At the rev-vdW-DF2//r²SCAN+rVV10 level, the reaction P(SiH3)3(g) + Cl* → P(SiH3)2* + SiH3Cl(g) (exchange with a surface group; the two bonds swap partners) at a surface Ge atom on chlorine-passivated germanium (001) surface with 2×1 periodicity (slab model with a 2.56 nm² lateral cell) (remark: not checked against measurements) shows an adsorption energy of the reactant before it reacts (negative values mean binding) of -0.35 eV, an overall reaction energy, from separated reactants to separated products of -0.52 eV and a ΔE_rxn from the separated reactants to the adsorbed products, prior to desorption of -0.31 eV.
At the RPBE//r²SCAN+rVV10 level, the reaction H(g) + H* → H2(g) (abstraction by a radical) at a surface N atom on H-covered InN(000-1) (H on three top atoms in four, 1.30 nm² cell) (remark: not checked against measurements) shows an adsorption energy of the reactant before it reacts (negative values mean binding) of 0.05 eV, an overall reaction energy, from separated reactants to separated products of -0.05 eV, a ΔE_rxn from the separated reactants to the adsorbed products, prior to desorption of -0.02 eV and an energy of desorption of the gaseous product of -0.03 eV.
At the r²SCAN+rVV10 level, the ligand transfer F* + SiCl(CH3)3 → Cl* + SiF(CH3)3, which hands Cl to a top Si atom (originally bonded to 3 O and 1 F) on amorphous SiO2 with 4.1 F per nm² (1.45 nm² cell) (remark: not checked against measurements; one patch of a glass that a learned potential made; the surface is metastable, as it has a lower form) shows a ΔE_ads before reaction (negative if bound) of -0.41 eV, a net reaction energy including product desorption, relative to the separated reactants of 0.18 eV, a ΔE_rxn (separated reactants → adsorbed products, before desorption) of -0.04 eV and a ΔE_des of the gaseous product of 0.22 eV.
According to rev-vdW-DF2//r²SCAN+rVV10, the ligand transfer F* + SiBr(CH3)3 → Br* + SiF(CH3)3, which hands Br to a top Ga atom (originally bonded to 3 F and 2 O) on F-terminated β-Ga2O3(010) (11.6 F/nm²) (periodic surface cell, 1.37 nm² in area) (remark: not checked against measurements; the surface is metastable, as it has a lower form) has a ΔE_ads before reaction (negative if bound) of -0.87 eV, a ΔE_rxn (separated reactants → adsorbed products, before desorption) of -1.22 eV and an energy change of reaction at infinite separation of reactants and products, using the lowest-energy form of the surface found of -0.98 eV.
At the rev-vdW-DF2//r²SCAN+rVV10 level, the reaction H2O → OH* + H* (dissociative adsorption) on bare Au(111) surface (slab model with a 1.16 nm² lateral cell) (remark: not checked against measurements) shows an adsorption energy of the reactant before it reacts (negative values mean binding) of -0.22 eV, a reaction energy relative to the separated reactants of 1.43 eV and a reaction energy at the most stable site found, from separated reactants to product of 1.27 eV.
At the RPBE//r²SCAN+rVV10 level, the ligand transfer F* + AlCl3 → Cl* + AlFCl2, which hands Cl to a top La atom (originally bonded to 9 F) on LaF3(0001) facet (periodic surface cell, 1.33 nm² in area) (remark: not checked against measurements) shows a ΔE_ads before reaction (negative if bound) of -1.06 eV, a net reaction energy including product desorption, relative to the separated reactants of -0.15 eV, a ΔE_rxn (separated reactants → adsorbed products, before desorption) of -1.63 eV and a ΔE_des of the gaseous product of 1.48 eV.
According to rev-vdW-DF2//r²SCAN+rVV10, the etch step H2O2(g) → H2O (near the surface, with no covalent bond to it) + O (on the site's own Si and its neighbour Si), with the surface's Si-Si (the named bond) parted (the first reaction of H2O2 near the Si-Si chain bond of (*Si)(*SiH)2SiH) on Si(110) with a monolayer of H (one on each outermost Si atom) (simulation box with 1.25 nm² in-plane area) (remark: not checked against measurements) has a ΔE_ads prior to reaction (< 0 when bound) of -0.18 eV and a reaction energy from separated reactants to product of -4.51 eV.
According to RPBE//r²SCAN+rVV10, the reaction PH2C(CH3)3(g) → PHC(CH3)3* + H* (dissociative adsorption) at the two atoms of one dimer (bare As and bare As) on clean InAs(001)(2×4)-β2 (top-layer dimer, 2.96 nm² cell) (remark: not checked against measurements; the adsorbed state is at another site) has an adsorption energy of the reactant before it reacts (negative values mean binding) of -0.20 eV.
At the rev-vdW-DF2//r²SCAN+rVV10 level, the reaction O-H* + InMe3 → O-InMe2* + CH4 (first ligand exchange) on hydroxylated ZrO2(-111) (monoclinic) with 2.3 terminal OH, 2.3 bridging OH and 2.3 H2O per square nanometre (slab model with a 1.33 nm² lateral cell) (remark: not checked against measurements; other bonds change too) shows an adsorption energy of the reactant before it reacts (negative values mean binding) of -0.82 eV.
At the rev-vdW-DF2//r²SCAN+rVV10 level, the reaction Ti(OiPr)4 → Ti(OiPr)3* + OiPr* (dissociative adsorption) on bare wurtzite ZnO(10-10) (1.34 nm² cell) (remark: not checked against measurements) shows an adsorption energy of the reactant before it reacts (negative values mean binding) of -3.05 eV, a reaction energy relative to the separated reactants of -2.28 eV and a reaction energy at the most stable site found, from separated reactants to product of -2.96 eV.
At the RPBE//r²SCAN+rVV10 level, the reaction N-H* + Sb(OEt)3 → N-Sb(OEt)2* + EtOH (first ligand exchange) on β-Si3N4 (0001) surface with NH2 and NH densities of 6.0 and 6.0 nm⁻², respectively (slab model with a 1.50 nm² lateral cell) (remark: not checked against measurements) shows an adsorption energy of the reactant before it reacts (negative values mean binding) of 0.44 eV, an overall reaction energy, from separated reactants to separated products of 0.35 eV, a ΔE_rxn from the separated reactants to the adsorbed products, prior to desorption of 0.57 eV and an energy of desorption of the gaseous product of -0.21 eV.
According to rev-vdW-DF2//r²SCAN+rVV10, the ligand transfer F* + SiCl3(CH3) → Cl* + SiFCl2(CH3), which hands Cl to the added Zr atom (originally bonded to 6 F) on β-ZrF4(100) with one added ZrF4 unit (1.54 nm² cell) (remark: not checked against measurements) has a ΔE_ads before reaction (negative if bound) of -0.42 eV, a net reaction energy including product desorption, relative to the separated reactants of 0.01 eV, a ΔE_rxn (separated reactants → adsorbed products, before desorption) of -0.56 eV, a ΔE_des of the gaseous product of 0.57 eV and an energy change of reaction at infinite separation of reactants and products, using the lowest-energy form of the surface found of -0.17 eV.
According to HSE06-D3(BJ)//r²SCAN+rVV10, the reaction H2(g) + CH3* → H* + CH4(g) (exchange with a surface group; the molecule's H atom bonds to the surface group's C atom, and the rest of the molecule stays on the surface) at a surface In atom on otherwise bare InP(110) (adjacent P-H group, surface supercell of 1.47 nm²) (remark: not checked against measurements) has an adsorption energy of the reactant before it reacts (negative values mean binding) of -0.13 eV, an overall reaction energy, from separated reactants to separated products of -0.07 eV, a ΔE_rxn from the separated reactants to the adsorbed products, prior to desorption of -0.35 eV and an energy of desorption of the gaseous product of 0.28 eV.
According to RPBE//r²SCAN+rVV10, the reaction O-H* + TiCp(NMe2)3 → O-Ti(C5H5)(NMe2)2* + HNMe2 (first ligand exchange) on α-Al2O3(0001) hydroxylated to 15.3 bridging OH/nm² (simulation box cross-sectional area: 1.37 nm2) (remark: not checked against measurements) has a ΔE_ads of the pre-reaction complex (negative when bound) of 0.69 eV, a reaction energy ΔE at the best site sampled, with reactants and products at infinite separation of 1.19 eV and an energy of the adsorbed products relative to the separated reactants, prior to desorption of 2.53 eV.
At the HSE06-D3(BJ)//r²SCAN+rVV10 level, the reaction Ge2H6(g) + Cl* → GeH3* + GeH3Cl(g) (exchange with a surface group; the two bonds swap partners) at a surface Sn atom next to Ge on chlorine-passivated germanium (001) surface with 2×1 periodicity (slab model with a 2.56 nm² lateral cell) (remark: not checked against measurements) shows an adsorption energy of the reactant before it reacts (negative values mean binding) of -0.43 eV.
At the RPBE//r²SCAN+rVV10 level, the reaction CCl4(g) → CCl3* + Cl* (dissociative adsorption; CCl3 goes to the As atom and Cl to the Ga atom) at two bonded surface atoms (bare Ga and bare As) on adsorbate-free GaAs(111)A in its (2×2) phase (slab model with a 1.66 nm² lateral cell) (remark: not checked against measurements) shows an adsorption energy of the reactant before it reacts (negative values mean binding) of 0.24 eV and a reaction energy relative to the separated reactants of 0.30 eV.
According to r²SCAN+rVV10, the reaction B(C2H5)3(g) → B(C2H5)2* + C2H5* (dissociative adsorption; B(C2H5)2 goes to the N atom and C2H5 to the Ga atom) at two bonded surface atoms (bare Ga and bare N) on clean GaN(11-20) (1.14 nm² cell) (remark: not checked against measurements) has a ΔE_ads of the pre-reaction complex (negative when bound) of -1.84 eV and a reaction energy relative to the separated reactants of -2.48 eV.
At the ωB97M-V//r²SCAN+rVV10 level, the reaction O-H* + SnBr4 → O-SnBr3* + HBr (first ligand exchange) on hydroxylated rutile SnO2(110) with 4.7 terminal OH and 4.7 μ-OH per nm² (slab model with a 1.29 nm² lateral cell) (remark: not checked against measurements; sensitive to the slab's thickness) shows an adsorption energy of the reactant before it reacts (negative values mean binding) of -0.66 eV, an overall reaction energy, from separated reactants to separated products of 0.10 eV, a ΔE_rxn from the separated reactants to the adsorbed products, prior to desorption of -0.18 eV and an energy of desorption of the gaseous product of 0.28 eV.
At the ωB97M-V//r²SCAN+rVV10 level, the reaction NH3(g) → NH2* + H* (dissociative adsorption) at the two atoms of one dimer (bare C and bare C) on otherwise H-covered diamond(001)-2×1 (1.01 nm² cell) (remark: not checked against measurements) shows an adsorption energy of the reactant before it reacts (negative values mean binding) of -0.23 eV and a reaction energy relative to the separated reactants of -3.02 eV.
At the RPBE//r²SCAN+rVV10 level, the reaction N-H* + SiMe3(NMe2) → N-SiMe3* + HNMe2 (first ligand exchange) on θ-TaN(0001), with a full layer of NH in the places of the next N (slab model with a 0.89 nm² lateral cell) (remark: not checked against measurements; its electronic state is in doubt) shows an adsorption energy of the reactant before it reacts (negative values mean binding) of 0.45 eV, an overall reaction energy, from separated reactants to separated products of 0.63 eV, a ΔE_rxn from the separated reactants to the adsorbed products, prior to desorption of 0.93 eV and an energy of desorption of the gaseous product of -0.29 eV.
According to RPBE//r²SCAN+rVV10, the ligand transfer F* + Si(CH3)3(NMe2) → NMe2* + SiF(CH3)3, which hands NMe2 to a top Zn atom (originally bonded to 5 F) on ZnF2(110) facet (periodic surface cell, 1.65 nm² in area) (remark: not checked against measurements) has a ΔE_ads before reaction (negative if bound) of 0.16 eV, a net reaction energy including product desorption, relative to the separated reactants of 0.47 eV, a ΔE_rxn (separated reactants → adsorbed products, before desorption) of 1.11 eV, a ΔE_des of the gaseous product of -0.64 eV and an energy change of reaction at infinite separation of reactants and products, using the lowest-energy form of the surface found of 0.59 eV.
At the HSE06-D3(BJ)//r²SCAN+rVV10 level, the reaction SiHCl(g) + H* → SiH2Cl* (insertion in a surface bond) at a surface Si atom on H-covered 3C-SiC(001)-2×1 (1.52 nm² cell) (remark: not checked against measurements) shows an adsorption energy of the reactant before it reacts (negative values mean binding) of -0.95 eV and a reaction energy relative to the separated reactants of -2.35 eV.
At the RPBE//r²SCAN+rVV10 level, the etch step CHF3(g) → CHF2 (on 1 Ag) + F (on 3 Ag) (CHF3 breaking its C-F bond) on bare Ag(111) surface (periodic surface cell, 1.15 nm² in area) (remark: not checked against measurements) shows a ΔE_ads before reaction (negative if bound) of 0.16 eV and a reaction energy from the separated reactants to the product of 1.66 eV.
According to rev-vdW-DF2//r²SCAN+rVV10, the ligand transfer F* + Zn(C2H5)2 → C2H5* + ZnF(C2H5), which hands C2H5 to a top Hf atom (originally bonded to 6 F) on HfF4(100) facet (periodic surface cell, 1.52 nm² in area) (remark: not checked against measurements) has a ΔE_ads before reaction (negative if bound) of -0.58 eV, a net reaction energy including product desorption, relative to the separated reactants of 0.94 eV, a ΔE_rxn (separated reactants → adsorbed products, before desorption) of -0.65 eV and a ΔE_des of the gaseous product of 1.59 eV.
According to HSE06-D3(BJ)//r²SCAN+rVV10, the ligand transfer Cl* + Htfac → tfac* + HCl (tfac = trifluoroacetylacetonate), which hands tfac to a top Cu atom (originally bonded to 3 Cl) on CuCl(110) (1.60 nm² cell) (remark: not checked against measurements; the whole slab distorted, so it may not be the real surface) has a ΔE_ads before reaction (negative if bound) of -0.80 eV, a net reaction energy including product desorption, relative to the separated reactants of 0.93 eV, a ΔE_rxn (separated reactants → adsorbed products, before desorption) of 1.61 eV and an energy change of reaction at infinite separation of reactants and products, using the lowest-energy form of the surface found of 0.91 eV.
According to HSE06-D3(BJ)//r²SCAN+rVV10 with a ωB97M-V cluster correction, the etch step Cl2(g) → Cl (held as an anion, near the surface but with no covalent bond to it) + Cl (on the site's neighbour Ge and the site's own Si), with the surface's Ge-Si (the named bond) parted (the first reaction of Cl2 near the Si-Ge dimer bond of (*Ge)2(*GeCl)SiCl) on Si0.5Ge0.5(100)-(2×1), with one Cl on each dimer atom (near the site: one Ge that starts bonded to Cl at 2.16, Si at 2.40, Si at 2.41 and Si at 2.46 Å, 1.22 nm² cell) (remark: not checked against measurements; one random arrangement of the alloy) has a ΔE_ads prior to reaction (< 0 when bound) of -0.17 eV and a reaction energy from separated reactants to product of 0.26 eV.